Calculated properties

DFT-HSE06 gives interstitial Rh in diamond cubic Si (Fd-3m) (charge 0, spin 1/2, about C2v symmetry, nucleus: Si with 4 Si at 2.32 to 2.40 Å and 1 Rh at 2.41 Å, 2.41 Å from the atom with the most spin, mean of 2 alike) (remark: sensitive to the k-mesh; the isotropic part lacks core polarization) an A_iso(²⁹Si) of -8.47 MHz and an axial component b of the ²⁹Si hyperfine tensor (A∥ = a + 2b) of -9.01 MHz.